Q: What does r2SCAN give for Sn$_{2}$TeSeO$_{10}$ (No. 5)?
A: The mean atomic volume is 15.1 Å³ per atom.

Task: estimate the vdW-DF-cx result for tungsten-site niobium (next to 6 Se) in MoW$_{3}$S$_{2}$Se$_{6}$ (No. 8) (1 in every 6 substituted) (remark: doubtful: it includes the strain energy of another functional's geometry).
Answer: ΔE$_{sub}$ -0.92 eV

Task: estimate the HISS result for Mg$_{3}$S$_{2}$Se(010) (No. 9) (18.3-Å-thick slab).
Answer: electron affinity (EA) 2.86 eV

Q: What does PBEsol give for GaZnMg$_{6}$ (No. 38)?
A: The N(E) within ~0.4 eV of E$_{F}$ is 0.359 states/eV per atom.

Q: What does PBEsol give for Y$_{2}$PTe(11-20) (No. 194) (10.1-Å-thick slab)?
A: The WF is 3.37 eV.

Q: What does HISS give for a sheet of In2SSeTe (remark: doubtful)?
A: The ionization energy is 5.65 eV.

Task: estimate the r2SCAN+SOC result for BiTi$_{2}$Hf$_{2}$Sb(100) (No. 107) (7.9-Å-thick slab) (remark: doubtful: it includes the strain energy of another functional's geometry).
Answer: specific surface energy 1.57 J/m^2

Q: What does PBEsol give for gadolinium-site hafnium (6-fold site) in RuGd$_{7}$I$_{12}$ (No. 148) (1 in every 14 substituted) (remark: doubtful)?
A: The ΔE$_{sub}$ is 2.60 eV.